Simulation summary

## gas-phase dissociative ionization e⁻ + PH2(OMe) → PH2 + OCH3⁺ (rearranged) + 2 e⁻
B2GP-PLYP-D3(BJ)//ωB97X-D3(BJ) results
remark: not checked against measurements
thermochemical threshold energy at 0 K: 10.50 eV

## gas-phase dissociative electron attachment e⁻ + SiMeF → SiMe + F⁻
CCSD(T)//ωB97X-D3(BJ) results
remark: not checked against measurements
thermochemical threshold energy at 0 K: 2.97 eV

## the gas-phase dissociative electron attachment e⁻ + SOBr → SO + Br⁻
r2SCAN-D4//ωB97X-D3(BJ) results
remark: not checked against measurements
thermochemical threshold energy at 0 K: -1.36 eV

## gas-phase EI fragmentation AsH₂Br + e⁻ → [AsHBr]⁺ + H + 2e⁻
r2SCAN-D4//ωB97X-D3(BJ) results
remark: not checked against measurements
thermochemical threshold energy at 0 K: 11.72 eV